| formula | system | theory | remark | middle-anion height above the mean metal plane at s = 1.97 Å [angstrom] |
|---|---|---|---|---|
| 2D Ga<sub>2</sub>S<sub>3</sub> monolayer of the α-In<sub>2</sub>Se<sub>3</sub> structure type | -1% biaxial strain, uniform P flip at fixed in-plane lattice, start fourfold metal below, sixfold above, reaction coordinate s = path length over all atoms | r2SCAN+rVV10 | not checked against measurements | 0.00 |